First-principles data

1. bare AlN(10-10), band of the rock of CH3 bonded to N (the 2nd highest in wavenumber of 4 such; one mode per cell) at the reacting site after the step SiMe3(NMe2) → SiMe3* + NMe2*, cell area 0.9 nm²: PBEsol (remark: not checked against measurements; the product may have lower forms; rough, from few k-points) IR intensity per cell summed over both in-plane directions 0.0 km/mol
2. SiC (F-43m), N on C's site at the C core of the Lomer edge dislocation, Burgers vector 1/2⟨110⟩, line along ⟨110⟩, glide plane (001), core structure: 5/7 ring, one defect per 12.3 Å of line: HSE06 on r2SCAN geometries (remark: the same calculation in r2SCAN missed its lab check in Si; the crystal between the cell's cores is strongly sheared) dislocation binding energy for a Fermi level 0.34 eV above the valence band maximum, positive if attractive 0.98 eV, dislocation binding energy for a Fermi level 2.18 eV above the valence band maximum, positive if attractive 0.98 eV
3. free-standing (101) slab of polar orthorhombic (Pca21) HfO2 with 8 cation layers, biaxially strained by +1.5%, positive and negative faces capped with OH⁻ and H⁺ respectively, 1 of each per 37 Å² cell, polar axis [001]: HSE06 on r2SCAN+rVV10 geometries (remark: not checked against measurements; sensitive to the arrangement of H) vacuum level offset ΔE_vac (positive polar face minus negative polar face) 1.84 eV, Δ(E_vac − E_VBM) relative to the bare film (bulk VBM, mean of the two faces) 0.09 eV
4. single platinum atom on free-standing graphene with a V2(555-777) defect: rev-vdW-DF2 on r2SCAN+rVV10 geometries (remark: the same calculation in r2SCAN+rVV10 missed its lab check) maximum binding energy over all sites, relative to the free atom (positive = bound) 2.74 eV, relative energy of the permeation transition state (reference: isolated atom) 0.30 eV, most favorable site energy, adatom on the perfect sheet as reference -0.89 eV, ΔETS for passing through the sheet (ref. adatom on pristine sheet) 2.16 eV
5. the reaction Ru(cyclo[C(CHCH3)CHCHCHCHCH])(CH2CHCHCH2)* → Ru(CH2CHCHCH2)* + cyclo[C(CHCH3)CHCHCHCHCH]* on Ru(10-11): optB88-vdW//rev-vdW-DF2 (remark: this method puts whole depositions too far uphill; a bond is so stretched that an adsorbate may be little more than its pieces) ΔrE for separately adsorbed species -0.39 eV
6. Ga-doped wurtzite AlN with Ga on 50% of cation sites, zero stress, single Al24Ga24N48 SQS, homogeneous polarization switching via the nonpolar h-BN-like phase: r²SCAN (remark: the same calculation in r2SCAN+rVV10 missed its lab check; real films switch at far lower fields) intrinsic switching field from the maximum slope of the energy path, forward 42.6 MV/cm, theoretical intrinsic coercivity from the steepest slope of the polarization-reversal path, backward 42.7 MV/cm
7. amorphous indium gallium zinc oxide with an atomic ratio of In:Ga:Zn = 1:1:4, O atom (bonded to 1 Ga and 3 Zn; 3.18 Å from the defect) at an O vacancy (charge 0; the missing O was bonded to 1 In and 3 Zn; nearest metals Zn at 1.5 Å, Zn at 1.7 Å, Zn at 1.8 Å, In at 2.3 Å and Zn at 3.3 Å): HSE06 on r2SCAN geometries (remark: such values missed their lab check; a learned potential made the glass) ¹⁷O quadrupolar coupling constant C_Q 2.63 MHz
8. reaction Ir(cyclo[CCH2CH2CHCHCH2CH2CH])(MeCp)* → Ir(MeCp)* + cyclo[CCH2CH2CHCHCH2CH2CH]* on Ir(211): RPBE//rev-vdW-DF2 energy barrier for the surface reaction from the adsorbed initial state 0.04 eV